DFT results

crystal  space group  system  functional  result
ordered Sr₀.₅Ca₀.₅Ir₂  P-3m1  -  r²SCAN  surface energy of the lowest termination of the easiest face 0.88 J/m²; work function of the lowest termination of the easiest face 1.62 eV
Ta₃Ba₃O₁₀  C2/m  -  r²SCAN  surface energy of the lowest termination of the easiest face 0.36 J/m²
Y₃O₂  Immm  -  r²SCAN  surface energy of the lowest termination of the easiest face 0.91 J/m²; work function of the lowest termination of the easiest face 2.85 eV
La₅As₄Se  Immm  -  r2SCAN+rVV10  surface energy of the lowest termination of the easiest face 0.93 J/m²; work function of the lowest termination of the easiest face 3.02 eV
Th₂BCl₂  R-3m  -  r2SCAN+rVV10  surface energy of the lowest termination of the easiest face 0.12 J/m²; work function of the lowest termination of the easiest face 4.44 eV
CoNdSi  P4/nmm  -  r2SCAN+rVV10  surface energy of the lowest termination of the easiest face 0.67 J/m²; work function of the lowest termination of the easiest face 2.50 eV
ZnRh₄CsAs₃  P4/mmm  -  r2SCAN+rVV10  surface energy of the lowest termination of the easiest face 0.47 J/m²; work function of the lowest termination of the easiest face 1.26 eV
TaTi₄Sr₅N₁₀  P4/n  -  r²SCAN  surface energy of the lowest termination of the easiest face 0.70 J/m²
TaLu₅N₆  C2/m  -  r²SCAN  surface energy of the lowest termination of the easiest face 1.37 J/m²; work function of the lowest termination of the easiest face 1.80 eV
La₅Ba₂As₃S₄  I4/mmm  -  r²SCAN  surface energy of the lowest termination of the easiest face 0.34 J/m²; work function of the lowest termination of the easiest face 1.21 eV
Ca₃Ge₄  Immm  -  r²SCAN  surface energy of the lowest termination of the easiest face 0.33 J/m²; work function of the lowest termination of the easiest face 2.00 eV
Zn₇Cu₃Ni₁₂RbTe₂  P4/mmm  -  r²SCAN  surface energy of the lowest termination of the easiest face 0.30 J/m²; work function of the lowest termination of the easiest face 1.56 eV
Fe₁₁YSi  P4/nmm  -  r²SCAN  surface energy of the lowest termination of the easiest face 0.75 J/m²; work function of the lowest termination of the easiest face 2.51 eV
SrCa3Y2Hf8Cu3Te6  Cmmm  -  r²SCAN  surface energy of the lowest termination of the easiest face 0.06 J/m²; work function of the lowest termination of the easiest face 2.60 eV
Sc₁₂K₂Ge₃PS₁₁  C2  -  r²SCAN  surface energy of the lowest termination of the easiest face 0.35 J/m²; work function of the lowest termination of the easiest face 0.81 eV
PdNiSr₂B₂N₂  P-4m2  -  GGA-PBEsol  surface energy of the lowest termination of the easiest face 0.56 J/m²; work function of the lowest termination of the easiest face 1.51 eV
BaMn3Co8Si3P2  P4/mmm  -  r²SCAN  surface energy of the lowest termination of the easiest face 0.60 J/m²; work function of the lowest termination of the easiest face 2.45 eV
Al₄Cu₉Ba  I4/mcm  -  r²SCAN  surface energy of the lowest termination of the easiest face 0.64 J/m²; work function of the lowest termination of the easiest face 2.01 eV
La₄RbAs₂Te₃  P6₃/mmc  -  r²SCAN  surface energy of the lowest termination of the easiest face 0.41 J/m²; work function of the lowest termination of the easiest face 0.76 eV
Ir₂Ru₂BaCsAs₄  P-4m2  -  r²SCAN  surface energy of the lowest termination of the easiest face 0.33 J/m²
HfYN₂  R-3m  -  r²SCAN  surface energy of the lowest termination of the easiest face 1.43 J/m²; work function of the lowest termination of the easiest face 1.64 eV
CsThCo4Ge2P2  P4/mmm  -  r²SCAN  surface energy of the lowest termination of the easiest face 0.18 J/m²; work function of the lowest termination of the easiest face 2.11 eV
Sc₂BiBa₅O₇  P4/mmm  -  r²SCAN  surface energy of the lowest termination of the easiest face 0.48 J/m²; work function of the lowest termination of the easiest face 1.58 eV
CsPt3CdIn4  P-4m2  -  r2SCAN+rVV10  surface energy of the lowest termination of the easiest face 0.17 J/m²; work function of the lowest termination of the easiest face 1.52 eV
NiSrBN  P4/nmm  -  r²SCAN  surface energy of the lowest termination of the easiest face 0.53 J/m²; work function of the lowest termination of the easiest face 1.57 eV
HfY₂N₃  P-3m1  -  r²SCAN  surface energy of the lowest termination of the easiest face 1.30 J/m²; work function of the lowest termination of the easiest face 1.62 eV
ScLaGe  I4/mmm  -  r²SCAN  surface energy of the lowest termination of the easiest face 0.63 J/m²; work function of the lowest termination of the easiest face 2.28 eV
Sc₃CO₂  Immm  -  r²SCAN  surface energy of the lowest termination of the easiest face 1.70 J/m²; work function of the lowest termination of the easiest face 2.65 eV
PtTi₅B₈  Pmmm  element: Pt  r²SCAN  surface energy of the lowest termination of the easiest face 2.56 J/m²
Zr5Si4  P41212  -  r²SCAN  surface energy of the lowest termination of the easiest face 1.83 J/m²; work function of the lowest termination of the easiest face 3.57 eV; share of Si in the easiest face as seen from above 44 %
Ba6GeO2  C2/m  -  r2SCAN+rVV10  surface energy of the lowest termination of the easiest face 0.28 J/m²; work function of the lowest termination of the easiest face 2.75 eV
Cu₂NiCa₂  Immm  -  r²SCAN  surface energy of the lowest termination of the easiest face 0.55 J/m²; work function of the lowest termination of the easiest face 2.76 eV